DFT results

compound & system & theory & remark & result \\
\hline
adsorbate-free AlN(10$\bar{1}$0) & reaction N2H4(g) → NH2* + NH2* (dissociative adsorption; NH2 goes to the Al atom and NH2 to the N atom) at two bonded surface atoms (bare Al and bare N), 1.23 nm² cell & rev-vdW-DF2//r2SCAN+rVV10 & not checked against measurements & E$_{ads}$ before reaction (negative = bound) -2.55 eV; best-site reaction energy, separated reactants to product (best of the sites found) -3.05 eV \\
pristine (110) face of NiAl & ordered monolayer of the phosphonic acid C11H23O3P (R-PO(OH)2 → RPO3H* + ½ H2, R = undec-10-enyl), 4.33 molecules per nm², 1 per cell & rev-vdW-DF2 & - & tail gauche bond count 0 per cell; avg. no. of bonds to substrate 2 per molecule; average O(molecule)–Al(surface) bond distance 1.90 angstrom \\